compound, case, functional, remark, ΔE_bulk of the parent phase relative to the m-phase (P21/c) [meV per cation]
a free-standing (101) film of 6 cation layers cut from polar orthorhombic (Pmn21) HfO2, "indexed on a 3.4 × 5.1 × 3.8 Å cell, with 1 H2O taken up on each face per 26 Å² cell, faces named by its polarization as cut", PBEsol on r2SCAN+rVV10 geometries, not checked against measurements, 115.1
free-standing (100) slab of tetragonal (P42/nmc) Hf₀.₅Zr₀.₅O₂ with 8 cation layers, "indexing cell: 3.6 × 3.6 × 5.2 Å, cation order: alternating Hf/Zr planes, HF coverage: 1 per 37 Å² cell on each face", LDA on r2SCAN+rVV10 geometries, not checked against measurements, 84.5